First-principles data

According to HSE06 + one-dimensional multiphonon theory, a C-vacancy complex in Si (N↑ − N↓ equivalent to 1 μB at q = +1 and 0 μB at q = 0) (remark: the spin is unsure; may be a broken-symmetry spin state; the carrier changes its orbital on the way; such values missed their lab check badly, and real capture can be far faster) has a direct multiphonon capture cross-section at 300 K (hole capture at charge 0) of 3e-14 cm², a direct multiphonon capture cross-section at 150 K (hole capture at charge 0) of 2.9e-14 cm², a direct multiphonon capture cross-section at 450 K (hole capture at charge 0) of 2.8e-14 cm², a direct multiphonon capture coefficient at 300 K (hole capture at charge 0) of 4.6e-07 cm³/s and an activation energy of the capture cross-section near 300 K (hole capture at charge 0) of 0.00 eV.